| formula | space group | system | method | remark | isotropic part of the ⁹³Nb hyperfine tensor [MHz] |
|---|---|---|---|---|---|
| monoclinic ZrO2 | P21/c, monoclinic | F-Nb pair (F_O–Nb_Zr), charge +1, spin 1/2, on the O site with 3 Zr at a mean 2.09 Å, about C1 symmetry, nucleus: Nb with 6 O at 1.99 to 2.22 Å and 1 F at 2.23 Å, part of the defect and with the most spin | DD-PBE0 on HSE06 geometries | transition-metal guests' couplings missed their lab check; much of the isotropic part may be the PAW potential's error; the PAW potential put a test molecule's isotropic part far off; the orbital term is left out, and may be large | -265 |